- α-cristobalite SiO2(101) surface with a single-silanol density of 4.9 nm⁻², reaction O-Fe(iPr-amd)* + H2 → O-FeH* + HiPr-amd (co-reactant's ligand exchange; following O-H* + Fe(iPr-amd)2 → O-Fe(iPr-amd)* + HiPr-amd; the grafted Fe is bonded to one O and one OH of the surface; iPr-amd = N,N'-diisopropylacetamidinato), 1.63 nm² slab cell: r²SCAN+rVV10 (remark: this method missed its lab check on barriers; a lower path may exist) transition-state energy relative to the adsorbed state 0.67 eV, E_TS relative to separated reactants 0.59 eV, reverse barrier height with respect to the products in their adsorbed state 0.86 eV, overall barrier height, largest energy difference between any state and a later, higher one, counting desorption 1.69 eV